DFT results

AM05 run on AgCu (space group P3m1), -1.5% biaxial strain in the (11-20) plane finished: near-Fermi-level density of states (DOS, window half-width ≈ 0.2 eV) = 0.287 states/eV per atom, average vF = 11.11 10⁵ m/s
vdW-DF-cx run on TaVSe5 (space group I4mm) finished: near-Fermi-level density of states (DOS, window half-width ≈ 0.2 eV) = 0.672 states/eV per atom
PBEsol run on β1-NiZn (space group P4/mmm), +1.5% uniaxial strain along [100] finished: near-Fermi-level density of states (DOS, window half-width ≈ 0.2 eV) = 0.304 states/eV per atom, E(ε) − E(0) = 0.811 meV/atom, σ (uniaxial, tension positive) = 1.620 GPa
r²SCAN+rVV10 run on Co4HfZrSi4 (space group P4/mmm), +3.6% uniaxial strain along [110], other dimensions held finished: near-Fermi-level density of states (DOS, window half-width ≈ 0.2 eV) = 0.550 states/eV per atom